DFT results

We ran HSE06 on Pb2ZnF6 [P42/ncm] and found that its computed band-gap energy is 5.88 eV.
We ran r²SCAN on NiNaIO6 [P312, no. 149] and found that its bulk modulus B is 70 GPa.